Calculated properties

Q: What does r²SCAN give for NiSi (space group Pnma)?
A: The average Bader atomic charge, Ni is -0.52 e and the average Bader atomic charge, Si is 0.52 e.

Task: estimate the r²SCAN+rVV10 result for non-polar orthorhombic (Pbcn) HfO2 with Ni on 6.25% of the cation sites and compensating vacancies on 3.12% of the O sites (stress-free, one quasi-random Hf30Ni2O62 cell).
Answer: mean qB(Ni) 1.30 e, mean qB(Hf) 2.73 e and mean qB(O) -1.36 e